Within DFT-PBEsol, the band of the Si-H stretch of SiH bonded to B and two Si (one mode per cell) at the reacting site after the step BH3(g) → BH2* + H* (at the two atoms of one dimer (bare Si and bare Ge)) on (2×1) Si(001) with H termination everywhere else (A$_{cell}$ = 2.4 nm²) (remark: the product may have lower forms) is found to have a vibrational frequency in the harmonic approximation of 2047 cm^-1.
Within r²SCAN+rVV10, a gain peak (mostly the O-H stretch of hydrogen-bonded OH bonded to Si; the lower in wavenumber of 2 such) in the infrared difference spectrum (after less before, reacting groups only, field normal to the surface, 20 cm-1 line width) of the step O-H* + SiMe3(NMe2) → O-SiMe2(NMe2)* + CH4 on amorphous SiO$_{2}$ with a surface OH density of 4.1 nm⁻² (A$_{cell}$ = 1.5 nm²) (remark: such values missed their lab check in r2SCAN+rVV10; one small patch, and a learned potential made the glass; noisy force constants; the product may have lower forms) is found to have a vibrational frequency in the harmonic approximation of 2391 cm^-1.